Simulation summary

Task: estimate the r²SCAN result for the (001) surface of KMnZnAs2 (space group I-4m2).
Answer: work function 2.05 eV

Task: estimate the r²SCAN result for BiNaO3 (space group Pn-3).
Answer: shear modulus 17 GPa and Young's modulus 47 GPa